Calculated properties

orthorhombic AlNa3CSe (space group Ima2, orthorhombic), under biaxial strain of -2% in the (001) plane
functional: WC
electron effective mass m*: 0.17 m₀